Calculated properties

Calculations on HfPt₂NiGe₂ in P4̄m2, tetragonal with HSE06 yield a calculated band-gap energy of 0.00 eV.

With HSE06+D3, we obtain for C₄H₅NO₄S in P1̄, triclinic (+4.5% biaxial strain in the (001) plane, other dimensions held) a mean NN distance of 1.201 Å, a minimum first-shell distance around N of 1.042 Å and a longest N bond length in the first coordination shell of 1.042 Å.

With BEEF-vdW, we obtain for HgI in I4/mmm, tetragonal (at 2 GPa) a hole effective mass (harmonic mean over directions) of 0.513 m₀.

With PBEsol, we obtain for Sr6LiMgIn4 in C2/m (-1% uniaxial strain along [100]) a DOS within ~0.4 eV of EF of 0.713 states/eV per atom.

With Stillinger-Weber (force field), we obtain for Zn₄S₂SeTe in Aem2, orthorhombic a GH of 35.44 GPa, an isotropic Young's modulus in the Voigt–Reuss–Hill (VRH) scheme of 93.44 GPa, a highest phonon frequency at q = 0 for the cell used in the calculation of 440.1 1/cm, a configurational energy (I4̄2m ordering taken as zero) of -2.724 meV/atom, a ν (Hill average) of 0.318 and a polycrystalline longitudinal elastic wave velocity vl of 5.247 km s⁻¹.

Calculations on CoPdAu₂Sn₄ in C2/m, monoclinic with SG4 yield a DOS within ~0.2 eV of EF of 0.528 states/eV per atom.

Calculations on HfSn4Se10 in P-3m1 with r²SCAN+D3(BJ) yield a hole effective mass (harmonic mean over directions) of 0.318 m₀.

With r2SCAN, we obtain for W₂Ru₅Pt in Amm2, orthorhombic a mass per unit volume of 15.63 g/cm³, a mean NN distance of 2.682 Å, a lattice constant a of 4.357 Å, a b of 5.506 Å, a c-axis lattice parameter of 9.460 Å and an average Pt-site bond length (12 nearest neighbors) of 2.725 Å.

Calculations on In₂ScB₂N₅ in R3m, rhombohedral (on the lattice of In2GaB2N5) with LAK (remark: doubtful) yield a hole effective mass (harmonic mean over directions) of 0.690 m₀.

With PBEsol+DMFT, we obtain for La2PdCuO6 in R-3 (+3% biaxial strain in the (0001) plane, other dimensions held) a maximum dynamically screened moment of a d shell in the paramagnetic state of 0.838 μ_B and a highest instantaneous on-site magnetic moment of the d electrons of 1.121 μ_B.

Calculations on IrIn₂BiO₈ in Cmmm, orthorhombic (+1.6% biaxial strain in the (001) plane) with HSE06 yield a magnetic moment per atom of 0.17 μB/atom.

Calculations on HfZrTa₄Mo₂C₆ in Pm, monoclinic with MACE-MPA-0 (machine-learned potential) yield a cell volume per atom of 12.5 A^3/atom.

Calculations on Mo₂AsN in Pmm2, orthorhombic with MACE-MPA-0 (machine-learned potential) yield an enthalpy of formation of -0.09 eV/atom.

With HISS, we obtain for CuNi3Sn3 in Cm (on the lattice of AuNi3Sn3) a calculated band-gap energy of 0.00 eV.

With rev-vdW-DF2, we obtain for HfSn2SSe5 in P3m1 (+1.5% uniaxial strain along [1-100]) (remark: doubtful: two programs disagree under rev-vdW-DF2) a hole effective mass (harmonic mean over directions) of 0.752 m₀.

Calculations on COS in R3m, rhombohedral (at 3 GPa) with HSE06+D3 yield a relative volume change of -23.81 %.